First-principles data

Calculations on a nearest-neighbor Si_Hf–Va_Hf pair in o-HfO2 (space group Pca2_1, #29) (in the lowest form on its migration path) with r2SCAN meta-GGA (remark: a rival form or path lies close; an unsure charge correction; not checked against measurements) yield a relaxation volume (charge -4, Fermi level at the valence band top) of 12.5 Å³ and a relaxation volume (charge -4, Fermi level at the conduction band bottom) of 5.4 Å³. Calculations on F on O's site next to N on O's site in HfZrO4 (space group Pc) (an ordered alloy, in its lowest form at each charge) with DD-r²SCAN (remark: not checked against measurements) yield a relaxation volume (charge -1, Fermi level at the valence band top) of 5.4 Å³ and a relaxation volume (charge -1, Fermi level at the conduction band bottom) of 3.2 Å³. With DFT (PBEsol), we obtain for a S_Ta center in θ-NTa (remark: a doubtful electronic state; not checked against measurements) a relaxation volume of 1.4 Å³, a slope of the formation energy with tensile biaxial strain in the (001) plane of -72 meV/% and a slope of the formation energy with tensile strain under uniaxial stress along [100] of -25 meV/%. With DD-r²SCAN, we obtain for a Hf_Si center in β-N4Si3 (in its lowest form at each charge) (remark: not checked against measurements) a relaxation volume (charge 0) of 12.1 Å³, a slope of the formation energy with tensile biaxial strain in the (001) plane (charge 0) of -262 meV/%, a slope of the formation energy with tensile strain under uniaxial stress along [100] (charge 0, minimum over orientations) of -128 meV/% and a slope of the formation energy with tensile strain under uniaxial stress along [100] (charge 0, maximum over orientations) of -49 meV/%. With RPBE, we obtain for a Ge_Ti center in C54 Si2Ti (remark: not checked against measurements) a relaxation volume of 6.6 Å³, a slope of the formation energy with tensile biaxial strain in the (001) plane of -16 meV/% and a slope of the formation energy with tensile strain under uniaxial stress along [100] of 21 meV/%. With r2SCAN meta-GGA, we obtain for an Al_Sc center in C-type O3Sc2 (in its lowest form at each charge) (remark: not checked against measurements) a relaxation volume (charge 0) of -8.3 Å³, a slope of the formation energy with tensile biaxial strain in the (001) plane (charge 0) of 104 meV/%, a slope of the formation energy with tensile strain under uniaxial stress along [110] (charge 0, minimum over orientations) of 34 meV/% and a slope of the formation energy with tensile strain under uniaxial stress along [110] (charge 0, maximum over orientations) of 45 meV/%. Calculations on a nearest-neighbor Zn_Ti–Va_Ti pair in rock-salt NTi (space group Fm-3m, #225) (in the lowest form on its migration path) with RPBE (remark: a rival form or path lies close; not checked against measurements) yield a relaxation volume of -2.0 Å³. Calculations on a nearest-neighbor F_O–Va_Ga pair in monoclinic Ga2O3 (in its lowest form at each charge) with DD-r²SCAN (remark: not checked against measurements) yield a relaxation volume (charge -2, Fermi level at the valence band top) of -1.0 Å³, a relaxation volume (charge -2, Fermi level at the conduction band bottom) of -15.4 Å³, a slope of the formation energy with tensile biaxial strain in the (001) plane (charge -2, Fermi level at the valence band top) of 156 meV/% and a slope of the formation energy with tensile strain under uniaxial stress along [100] (charge -2, Fermi level at the valence band top) of -63 meV/%. With r2SCAN meta-GGA, we obtain for a nearest-neighbor Al_Si–H_i pair in diamond cubic Si (space group Fd-3m, #227) (in its lowest form at each charge) a relaxation volume (charge 0) of 12.2 Å³, a slope of the formation energy with tensile biaxial strain in the (001) plane (charge 0, minimum over orientations) of -98 meV/%, a slope of the formation energy with tensile biaxial strain in the (001) plane (charge 0, maximum over orientations) of -84 meV/%, a slope of the formation energy with tensile strain under uniaxial stress along [110] (charge 0, minimum over orientations) of -52 meV/% and a slope of the formation energy with tensile strain under uniaxial stress along [110] (charge 0, maximum over orientations) of -37 meV/%. Calculations on a H_i center in wurtzite BeO (in its lowest form at each charge) with r2SCAN meta-GGA (remark: not checked against measurements) yield a relaxation volume (charge -1, Fermi level at the valence band top) of 6.7 Å³, a relaxation volume (charge -1, Fermi level at the conduction band bottom) of -1.3 Å³, a slope of the formation energy with tensile biaxial strain in the (001) plane (charge -1, Fermi level at the valence band top) of -170 meV/% and a slope of the formation energy with tensile strain under uniaxial stress along [100] (charge -1, Fermi level at the valence band top) of -64 meV/%. With r2SCAN meta-GGA, we obtain for off-center substitutional C at the Al site in Al3Pd2 (space group P-3m1, #164) (the 1a Al site) a relaxation volume (180-site supercell) of -7.3 Å³, a distance from the defect atom to the nearest Pd atom of 2.16 Å, a displacement of the C defect atom from the center of its site of 0.81 Å and a Bader charge of the C defect atom of -0.70 e. Calculations on a nearest-neighbor F_O–F_O pair in alpha-quartz O2Si (in its lowest form at each charge) with r2SCAN meta-GGA (remark: not checked against measurements) yield a relaxation volume (charge 0) of 9.0 Å³, a slope of the formation energy with tensile biaxial strain in the (001) plane (charge 0) of -34 meV/%, a slope of the formation energy with tensile strain under uniaxial stress along [100] (charge 0, minimum over orientations) of -58 meV/% and a slope of the formation energy with tensile strain under uniaxial stress along [100] (charge 0, maximum over orientations) of 8 meV/%.